Calculated properties

At the GGA-PBEsol level, a supported Sn_4 cluster on SiC(0001) (4H polytype, one terminal H on every top Si site) (unreacted with the surface) (remark: the same calculation in r2SCAN+rVV10 missed its lab check) shows an E(heaped or upright) − E(flat-lying) of 0.11 eV. According to r2SCAN-D4/SMD//B3LYP-D4, the aqueous cleavage of the Y-O bond of YF2(H2O)-OY(OH)2(H2O) (a cluster model of Y2O3) by F⁻ (3 further explicit waters, etchant at 1 mol/L, a path on which the metal first binds the new group) (remark: this method missed its lab check; the metal has fewer neighbors than in many solids, so may react far more easily than its film; the metal may hold too few waters; ωB97M-V's barriers on metals are below measured ones; forms with a further bridge, which can be much lower, were left out) has a free energy of activation ΔG_act (25 °C, max. rise from reactants or any prior minimum) of 36.5 kJ/mol and a log₁₀(k_TST/s⁻¹) per bond (25 °C, [etchant] = 1 M) of 6.4. According to r2SCAN molecular dynamics, the recoil ejection of TiCl3 from the surface of (100)-oriented TiN with 16.8 × 10¹⁴ chlorine atoms/cm² added to its bare surface (kick along the outward normal to the group TiCl3 as a whole, which has 3 Ti-Cl bonds to the surface and whose Ti lies 1.69 Å below the highest atom, 0.71 nm² cell at 0 K, one trajectory after a recoil of 2.662 eV) (remark: may be off, as the trajectory didn't conserve energy well) has a height gain of the TiCl3 after 30.45 fs of 0.530 Å, a height gain of the TiCl3 after 66.94 fs of 1.01 Å, a height gain of the TiCl3 after 131.5 fs of 1.51 Å, a height gain of the TiCl3 after 235.36 fs of 2.01 Å and a height gain of the TiCl3 after 330.79 fs of 2.50 Å. At the r2SCAN+rVV10//rev-vdW-DF2 level, the reaction Cu(acac)2(g) + 2/3 CH3CH(CH3)OH(g) → Cu(s) + 2 CH3C(CH3)O(g) + 2 CH2CO(g) + C2H2(g) + 2/3 H2O(g) (acac: acetylacetonate) (remark: this method missed its lab check, putting depositions too far uphill) shows an E_elec(products) − E_elec(reactants) of 5.29 eV, a reaction free energy ΔG(T = 200 °C, pi = 1 bar for each gas) of 1.56 eV, a reaction free energy ΔG(T = 300 °C, pi = 1 bar for each gas) of 0.87 eV and a reaction free energy ΔG(T = 400 °C, pi = 1 bar for each gas) of 0.18 eV. According to HSE, Be on B's site next to Be on B's site in BN (F-43m) (in its lowest form at each charge) (remark: the pair may not be bound; not checked against measurements) has a thermodynamic transition level ε(-1/-2) relative to the valence band maximum at a hydrostatic volumetric strain of -1.5% of 1.356 eV, a thermodynamic transition level ε(-1/-2) relative to the valence band maximum at a hydrostatic volumetric strain of +1.5% of 1.327 eV, a charge transition level ε(-1/-2) relative to the VBM at -2% biaxial strain in the (001) plane, most favorable defect orientation of 1.393 eV, a charge transition level ε(-1/-2) relative to the VBM at +2% biaxial strain in the (001) plane, most favorable defect orientation of 1.193 eV, an ε(-1/-2) − E_VBM for the lowest-energy orientation under [110] uniaxial stress at -1% strain of 1.378 eV and an ε(-1/-2) − E_VBM for the lowest-energy orientation under [110] uniaxial stress at +1% strain of 1.301 eV. At the rev-vdW-DF2 level, AlH2(EtCp) adsorbed on Al-terminated Ni2Al3(10-11) (remark: this method missed its lab check; an adsorbate's ring lies on the surface, and has nearly left its metal) shows an energy of adsorption (negative = exothermic) of -2.45 eV and an energy of formation from Al(s), CH4(g) and H2(g) of 5.27 eV. At the harmonic transition-state theory on RPBE//rev-vdW-DF2 level, MoO2Cl2* → MoO2Cl* + Cl* on Mo(321) already carrying 5.4 × 10¹⁴ Al adatoms/cm² (1.11 nm² cell) (remark: may be too fast, as any rise to the separated fragments isn't counted) shows a log10 of the reactive sticking probability at 300 °C of 0.0. At the transition-state theory on r2SCAN+rVV10 level, the reaction PH2* → PH* + H* (decomposition of an adsorbed fragment; the group's H moves to a surface Al atom that is two bonds from its site, and its P atom bonds to a surface As atom that is three or more bonds from its site) at two bonded surface atoms (Al-PH2 and As-H) on otherwise clean AlAs(110) surface (1.36 nm² cell) (remark: this method missed its lab check on barriers; a lower path may exist) shows a lg(k/s⁻¹) for passage through the transition state at 400 °C of 0.1, a lg(k/s⁻¹) for passage through the transition state at 550 °C of 2.3 and a lg(k/s⁻¹) for passage through the transition state at 700 °C of 3.8. According to RPBE//r2SCAN+rVV10, the etch step (*F)(*P)(*PF)2InF2 → the surface without it + InF3(g) (InF3 leaving; once the site has reacted with 3 F2) on bare InP(110) (1.47 nm² cell) (remark: not checked against measurements; a lower path may exist; it's only for a move to another site; the saddle may be that of another motion) has a forward activation energy of 0.65 eV and a backward barrier from an intermediate of 0.70 eV. According to LDA, perovskite-type BaTiO3 in which yttrium replaces 1 of the barium atoms and aluminum replaces 1 of the titanium atoms in 8 formula units (one quasi-random cell, stress-free, space group Cm, pseudocubic axes a ≤ b ≤ c) (remark: the same calculation in PBEsol on the r2SCAN+rVV10 structure missed its lab check) has an ε∞ along a of 6.14, an ion-clamped dielectric constant along b of 6.14 and a c-axis electronic dielectric constant of 5.85. According to LC-ωPBE-D3(BJ)/SMD//B3LYP-D4, the aqueous cleavage of the Si-O bond of Si(OSiH3)3-OH (a cluster model of SiO2) by NH3 (3 further explicit waters, etchant at 1 mol/L, associative path) (remark: this method missed its lab check) has a Gibbs free energy of the reactant complex relative to the separated reactants at 25 °C of 21.8 kJ/mol, a relative Gibbs energy of TS2 (2 H transfers, 25 °C, separated reactants = 0) of 130.8 kJ/mol, a Gibbs free energy of the second intermediate (adduct) relative to the separated reactants at 25 °C of 131.3 kJ/mol and a G_rel of the 3rd TS (H transfer, T = 25 °C, zero at separated reactants) of 132.4 kJ/mol. At the HSE06 ΔSCF on r2SCAN geometries level, a Zn atom (neighbours O at 1.90, 1.99 and 2.00 Å; H at 1.68 Å; nearest metal Zn at 2.56 Å; 1.68 Å from the defect) at interstitial H (charge -1; as H on metal; nearest metals Zn at 1.7 Å, Zn at 1.7 Å, Zn at 2.6 Å, Ga at 2.7 Å and Zn at 2.7 Å) in amorphous Ga-Zn oxide (Ga:Zn = 1:2) (remark: not checked against measurements; a learned potential made the glass; usually not the lowest form at this charge; without the cell's charged background, about 0.2 eV higher per unit of positive charge) shows a Zn 2p core-level shift (CLS) from the mean Zn binding energy in the pristine film of 0.00 eV. At the r2SCAN+rVV10 level, the reaction Si-O + NH3 → Si-NH2 + H-O of one molecule with one Si-O bond in Si44O66 model of amorphous SiOₓ with x = 1.5 (at one 1.63 Å bond picked for a low transition state, with the attacked Si bonded to 3 O and 1 Si, and the leaving O to 2 Si at an angle of 157° to the bond, in the product) (remark: the glass is a bond-switching model) shows an internuclear distance r between the attacked silicon and the leaving oxygen of 2.88 Å, a distance of the molecule's nitrogen atom from the attacked silicon atom of 1.73 Å, a separation between the incoming molecule's N and the transferred H of 1.51 Å and an O(leaving)–H(transferred) distance of 1.03 Å. According to r2SCAN+rVV10, HfO2 in the tetragonal P42/nmc structure with Se substituted on 1.56% of the anion sites (stress-free, Hf32O63Se cell) (remark: the tetragonal cell is distorted, and is tetragonal only on average) has a ρ of 10.337 g/cm³. At the r²SCAN level, an In atom (bonded to 5 O at 2.12 to 2.18 Å) in amorphous In-Zn oxide (In:Zn = 1:5) (defect-free, quenched sample 3) (remark: such values missed their lab check, which had only other elements; a learned potential made the glass; the sign means little, as η is near 1) shows an indium-115 quadrupolar coupling C_Q of 144 MHz and an EFG asymmetry parameter η of 0.92. According to r²SCAN, an In atom (bonded to 6 O; to 5 O without the defect; 2.99 Å from the defect) at interstitial H (charge -1; as a hydroxyl; nearest metals Zn at 2.6 Å, Zn at 2.7 Å, In at 3.0 Å, Ga at 3.5 Å and In at 3.8 Å) in amorphous InGaZnO4 of low density (4.75 g/cm³) (remark: not checked against measurements; a learned potential made the glass; the structure isn't a minimum in HSE06; metals trap two of the electrons, and in HSE06 such forms are almost never as stable as charge +1; includes a lasting rearrangement of the glass; without the cell's charged background, about 0.2 eV higher per unit of positive charge; with the core hole its sign may differ) has an initial-state In 1s binding energy relative to the average for indium in the defect-free film of 0.08 eV and an In 1s binding energy shift in the initial-state approximation, relative to the same atom without the defect of 0.04 eV. At the r2SCAN+rVV10 level, cation-codoped polar orthorhombic HfO2 containing Al (6.25% of cation sites) and Mo (3.12% of cation sites) (stress-free, one quasi-random Hf29Al2MoO64 cell, uniform polarization reversal with oxygen crossing the cation planes, through Pbcm) shows a mean distance moved by the anions relative to the cations of 0.771 Å and a path-averaged effective charge of an anion of -2.04 e. At the rev-vdW-DF2 level, the Sn_4 cluster on a 1T-PtSe2 monolayer (lowest form found, unreacted with the surface) (remark: the same calculation in r2SCAN+rVV10 missed its lab check) shows an energy per atom to break the cluster up completely into isolated adatoms on the surface of 0.82 eV, an E_(N−1) + E1 − EN (adsorbed clusters and isolated adatom) of 1.25 eV and a fragmentation energy, N → 2 + 2 atoms, both fragments adsorbed of 1.64 eV. According to r²SCAN, H interstitial near the o-Hf0.5Zr0.5O2(100)/a-Al2O3 interface (3.6 Å into the amorphous Al2O3 from interface 1, bonded to 1 O at charge +1, bonded to 2 Al at charge -1, Fermi level at the VBM of orthorhombic Hf0.5Zr0.5O2, against H2 molecules) (remark: one site in one model; not checked against measurements) has a ΔHf (q = 0) of 2.40 eV and a ΔHf (q = -1) of 4.14 eV. At the r2SCAN+rVV10//rev-vdW-DF2 level, atomic O adsorbed on Rh(211) precovered with 2.8 CH2CHCH2 per nm² (1.07 nm² cell) (remark: the same calculation in rev-vdW-DF2 missed its lab check on clean surfaces; the layer rearranges into a higher form than its reference, and a lower one may exist; the slab's lower magnetic state isn't used) shows a formation energy referenced to gas-phase H2O and H2 of 0.44 eV and an adsorption energy penalty vs. the clean surface (positive = weaker binding) of 0.33 eV. According to HISS, Zn on Al's site next to interstitial H in wurtzite AlN (P63mc) (net spin 0 μB at charge 0 and 1 μB at charge -1, in a metastable form at charge 0) (remark: one charge is never the lowest (negative U)) has a mass-weighted atomic displacement between the relaxed 0 and -1 charge states of 4.96 amu^½ Å and a maximum atomic displacement between charge states 0 and -1 of 2.08 Å. At the HISS level, V_N + H near the Al2SiO5/GaN(0001) interface (1.5 Å into the GaN from interface 1, the Ga face, (0001), of GaN against Al2SiO5) (remark: one site in one model; one charge is only metastable; the passivant doesn't stay bonded at the defect; includes a wider rearrangement of the stack; its depth differs with its charge; the same calculation in HSE06 missed its lab check) shows a trap energy ET − EV for the 0/-1 transition, with respect to the GaN valence band of 4.23 eV. At the PBEsol on HSE06 geometries level, Ca on Zr's site next to N on O's site in monoclinic ZrO2 (P21/c) (charge +2, spin 1/2, on the O site with 3 Zr at a mean 2.09 Å, about C1 symmetry, nucleus: N with 2 O at 1.33 to 1.37 Å, 2 Zr at 2.48 to 2.58 Å and 1 Ca at 2.94 Å, part of the defect and with the most spin) shows an isotropic hyperfine parameter A_iso of ¹⁴N of 23.4 MHz, a nitrogen-14 anisotropic hyperfine parameter (A∥ − a)/2 of 35.0 MHz, a quadrupolar coupling constant CQ for nitrogen-14 of 4.77 MHz and an atomic spin population (Voronoi partitioning) of 0.579 electrons. According to rev-vdW-DF2, an ordered monolayer of the thiol C6H6S (R-SH → RS* + ½ H2, R = phenyl) on bare TiC(100) (4.29 molecules per nm², 2 per cell) (remark: this kind of calculation missed its lab check; such changes were mostly too negative) has a work function change upon coating of -0.78 eV.